{"formula": "TaFeRuAl", "sg": "F-43m", "xc": "r2SCAN", "formation energy from the elements [eV atom⁻¹]": -0.53}
{"formula": "WBSe2S", "sg": "R3m", "case": "interstitial H atom (H_i)", "xc": "the study of a defect (r2SCAN+rVV10, against HSE06's band edges)", "formation energy of the defect with the Fermi level at mid-gap, under growth conditions that favour it [eV]": 1.63}
{"formula": "potassium cobalt oxide KCo3O6", "sg": "Pmm2", "xc": "r2SCAN", "density [g/cc]": 4.01, "energy above the convex hull of competing phases [meV atom⁻¹]": 59, "atomization energy per atom [eV atom⁻¹]": 4.55}
{"formula": "Gd-Ag-Au compound GdAg9Au17", "sg": "Cm", "xc": "r2SCAN", "V/N [A^3/atom]": 17.8}
{"formula": "Ir-Pt-Cu compound Ir2Pt2Cu", "sg": "R-3m", "xc": "r2SCAN", "density [g/cc]": 19.62, "energy above the convex hull of competing phases [meV atom⁻¹]": 37, "atomization energy per atom [eV atom⁻¹]": 5.93, "total DOS at the Fermi energy [per eV per atom]": 0.91}
{"formula": "ZrCoSi", "sg": "P-62m", "xc": "PBEsol", "shear elastic modulus [GPa]": 98, "Young's modulus [GPa]": 249}
{"formula": "Ge5Te2S8", "sg": "P-4", "xc": "DD-r2SCANH with spin-orbit coupling", "calculated bandgap [eV]": 3.42}
{"formula": "magnesium titanium oxide Mg5Ti3O8", "sg": "P-6m2", "xc": "r2SCAN", "net spin moment [μB per atom]": 0.00}
{"formula": "ordered In0.75Al1.25O3", "sg": "Ia-3d", "case": "(100) face", "xc": "r2SCAN", "remark": "may be polar", "E_surf [J/m^2]": 2.03}
{"formula": "RbNi12CuZn9Sb2", "sg": "P4/nmm", "xc": "r2SCAN", "density [g/cc]": 7.89, "energy above the convex hull of competing phases [meV atom⁻¹]": 39, "atomization energy per atom [eV atom⁻¹]": 3.36, "total DOS at the Fermi energy [per eV per atom]": 0.44}
{"formula": "bismuth telluroiodide (BiTeI)", "sg": "P3m1", "xc": "HSE06", "calculated bandgap [eV]": 1.72, "experiment": "band gap 0.38 eV"}
{"formula": "GdBi15Te16Se16", "sg": "P1", "xc": "r2SCAN+rVV10", "incompressibility [GPa]": 31}
{"formula": "K7LaRhTa7O24", "sg": "R3m", "xc": "r2SCAN", "density [g/cc]": 7.07, "energy above the convex hull of competing phases [meV atom⁻¹]": 5, "atomization energy per atom [eV atom⁻¹]": 6.34}
{"formula": "strontium platinum oxide Sr3PtO4", "sg": "Pmma", "xc": "HSEsol", "net spin moment [μB per atom]": 0.00}
{"formula": "Zr-Zn-Sn compound Zr5ZnSn3", "sg": "Pnma", "xc": "r2SCAN", "density [g/cc]": 7.34, "energy above the convex hull of competing phases [meV atom⁻¹]": 110, "atomization energy per atom [eV atom⁻¹]": 4.95, "total DOS at the Fermi energy [per eV per atom]": 0.70}
{"formula": "Sr-Ag-Zn compound Sr2Ag5Zn5", "sg": "Pmmm", "xc": "r2SCAN", "V/N [A^3/atom]": 19.9}
{"formula": "titanyl sulfate (TiO(SO4))", "sg": "C2/c", "xc": "HSE06", "calculated bandgap [eV]": 4.31}
{"formula": "Magnéli phase Ti8O15", "case": "(103) face", "xc": "r2SCAN", "r2SCAN-calculated energy of nondissociative adsorption of CH4 [eV]": -0.29}
{"formula": "aluminum telluride AlTe3", "sg": "P-3m1", "case": "(01-12) face", "xc": "r2SCAN+D4", "remark": "perhaps lowered by a distortion", "E_surf [J/m^2]": 0.18}
{"formula": "radium mercury telluride RaHgTe2", "sg": "I4/mcm", "xc": "r2SCAN+rVV10", "formation energy from the elements [eV atom⁻¹]": -1.07}
{"formula": "mercury cadmium zinc telluride HgCdZn2Te4", "sg": "I-4", "xc": "r2SCAN+rVV10", "density [g/cc]": 6.36, "energy above the convex hull of competing phases [meV atom⁻¹]": 4, "atomization energy per atom [eV atom⁻¹]": 2.36}
{"formula": "dimanganese boride (Mn2B)", "sg": "Cmcm", "xc": "r2SCAN", "incompressibility [GPa]": 129}
{"formula": "sodium pyrosulfate (Na2S2O7)", "sg": "P-1", "xc": "DD-RSH-CAM", "calculated DD-RSH-CAM minimum direct gap minus fundamental gap [eV]": 0.15}
{"formula": "thallium silver zinc sulfide TlAgZn14S16", "sg": "Cm", "xc": "r2SCANh", "calculated E_g (with SOC) [eV]": 1.64, "density [g/cc]": 4.46, "energy above the convex hull of competing phases [meV atom⁻¹]": 20}